[r2SCAN+rVV10] aluminum silicon oxynitride glass (Si/(Al+Si) = 0.4, N/(N+O) = 0.27) (remark: a learned potential made the glass): κ_min (Cahill-Pohl, 300 K) = 1.4 W m-1 K-1, Cahill minimum lattice thermal conductivity κ_min at high temperature = 1.9 W m-1 K-1, longitudinal wave velocity = 8.12 km s⁻¹, transverse sound velocity = 4.57 km s⁻¹